Simulation summary

formula  symmetry  functional  index of refraction at 589 nm for light polarized perpendicular to the c-axis  n (E ∥ c, λ = 589 nm)
rhombohedral AgBiSe2  R-3m  r2SCAN shifted to the HSE06 gap+SOC  5.90  6.28
K₂LiSbBr₆  R3̄  r2SCAN+rVV10 shifted to the HSE06 gap  2.16  2.14